Calculated properties

formula  case  functional  remark  result
thermal, non-plasma ALD of nickel films on Ni(111) from Ni(dmap)2 and Si₂H₆ in sequence  doses: 10 Pa for 2 s then 100 Pa for 10 s, with 5 s purges, dmap: 1-dimethylamino-2-propoxide  a mean-field microkinetic model on optB88-vdW//rev-vdW-DF2 (worse than guessing on published processes)  this model missed its lab check; the model has no sink for the precursor's carbon, so any that stays limits growth; self-limited growth, with solid SiC favoured; the precursor alone deposits more if its residues can form a compound  net growth per cycle (GPC) of Ni at 200 °C 0.18 atoms/nm²
thermal ALD of NiSi on Ni/Si-terminated NiSi(010) (axes b < a < c) from NiCl2, then Si3H8  doses: 10 Pa for 2 s then 100 Pa for 10 s, with 5 s purges  a mean-field microkinetic model on RPBE//rev-vdW-DF2 (worse than guessing on published processes)  this model missed its lab check; growth may be false or begin too cold, as the functionals may put it too far downhill; growth from the precursor alone may be false; some by-products' volatility is assumed; saturation is unsure, as dense layers rebuild the surface; self-limited growth; the amount may depend on the film's assumed reach  net growth per cycle (GPC) of Ni at 400 °C 15 atoms/nm²; net growth per cycle (GPC) of Si at 400 °C 15 atoms/nm²